Simulation summary

Calculations on interstitial S at the asymmetric 70° grain boundary (10 -6 -4 1)/(8 -6 -2 -9) in hcp Ru (site ranked 55 of 76 from the most stable by a learned potential, 0.99 solute atoms per nm²) with LAK + Landauer transport (remark: the same calculation in r2SCAN missed its lab check on pure metals' clean boundaries) yield an excess specific resistance relative to the clean boundary of 0.132 fΩ m², a specific resistance of 0.897 fΩ m², a mean electron reflection probability for incidence from the (10 -6 -4 1) grain of 56.0 %, a mean electron reflection probability for incidence from the (8 -6 -2 -9) grain of 61.3 % and a G/A (Landauer) of 0.6535 ×10¹⁵ S/m². Calculations on B at the Σ9 symmetric tilt GB in bcc Mo with boundary plane (114) and tilt axis [1-10] (interstitial, 2.37 solute atoms per nm²) with r2SCAN + Landauer transport (remark: this method missed its lab check on pure metals' clean boundaries) yield an excess specific resistance relative to the clean boundary of 0.025 fΩ m², a specific resistance of 0.915 fΩ m², an average reflection probability R of 52.9 % and a G/A (Landauer) of 0.5783 ×10¹⁵ S/m². With PBEsol + Landauer transport, we obtain for Ta substituting for Al at the (101)[010] symmetric tilt grain boundary in θ-CuAl2 (4.34 solute atoms per nm²) (remark: the same calculation in r2SCAN missed its lab check on pure metals' clean boundaries; a lower structure of the clean boundary exists; may not be converged) an excess specific resistance relative to the clean boundary of 0.679 fΩ m², a specific resistance of 1.32 fΩ m², an average reflection probability R of 57.1 % and a G/A (Landauer) of 0.4338 ×10¹⁵ S/m². Calculations on Al substituting for Ru at the Σ7 (321)[-111] symmetric tilt grain boundary in CsCl-type RuAl (3.0 solute atoms per nm²) with r2SCAN + Landauer transport (remark: this method missed its lab check on pure metals' clean boundaries; may not be converged) yield an excess specific resistance relative to the clean boundary of 0.36 fΩ m², a specific resistance of 1.48 fΩ m², an average reflection probability R of 67.0 % and a G/A (Landauer) of 0.4515 ×10¹⁵ S/m². Calculations on Cl at the asymmetric 61.9° grain boundary (1 -5 5)/(-7 -1 1) (Σ17) in fluorite CoSi2 (lowest arrangement found, 3.96 solute atoms per nm²) with PBEsol + Landauer transport (remark: the same calculation in r2SCAN missed its lab check on pure metals' clean boundaries; the solute changed the boundary's structure; a lower structure may exist; may not be converged) yield an excess specific resistance relative to the clean boundary of -0.42 fΩ m², a specific resistance of 2.44 fΩ m², a mean electron reflection probability for incidence from the (1 -5 5) grain of 66.3 %, a mean electron reflection probability for incidence from the (-7 -1 1) grain of 66.1 % and a G/A (Landauer) of 0.2716 ×10¹⁵ S/m². With PBEsol + spin-orbit coupling + Landauer transport, we obtain for C-decorated Σ5 (210)[001] symmetric tilt GB in face-centred cubic Ir (interstitial, 1.21 solute atoms per nm²) (remark: the same calculation in r2SCAN missed its lab check on pure metals' clean boundaries; may not be converged) an excess specific resistance relative to the clean boundary of 0.011 fΩ m², a specific resistance of 0.508 fΩ m², an average reflection probability R of 49.8 % and a G/A (Landauer) of 0.9816 ×10¹⁵ S/m². Calculations on Ru-decorated Σ5 (210)[001] symmetric tilt GB in face-centred cubic Rh (substituting for Rh, 1.24 solute atoms per nm²) with LAK + Landauer transport (remark: the same calculation in r2SCAN missed its lab check on pure metals' clean boundaries; may not be converged) yield an excess specific resistance relative to the clean boundary of 0.026 fΩ m², a specific resistance of 0.328 fΩ m², an average reflection probability R of 43.7 % and a G/A (Landauer) of 1.335 ×10¹⁵ S/m². With LAK + Landauer transport, we obtain for Ni at the Σ11 (113)[1-10] symmetric tilt grain boundary in fcc Cu (substituting for Cu, 1.18 solute atoms per nm²) (remark: the same calculation in r2SCAN missed its lab check on pure metals' clean boundaries; the solute hardly binds there; the solute's site lies off the boundary plane; may not be converged) an excess specific resistance relative to the clean boundary of 0.0165 fΩ m², a specific resistance of 0.0835 fΩ m², an average reflection probability R of 8.64 % and a G/A (Landauer) of 1.034 ×10¹⁵ S/m².